Calculated properties

Crystal, Symmetry, Method, High-frequency dielectric constant ε∞, Lowest Γ-point optical vibrational wavenumber [cm^-1], Highest zone-centre vibrational frequency including the LO shift [cm^-1]
α-quartz-type gallium arsenate, -, r²SCANh, 2.80, 44, 987
cubic ZnBa2TeO6, Fm-3m, r²SCAN0, 3.76, 129, 756
monoclinic CdCu2SiTe3S, Cm, r²SCANh, 8.56, 49, 465
CuAu-ordered GaAlAs2, P-4m2, r²SCANh, 9.20, 96, 400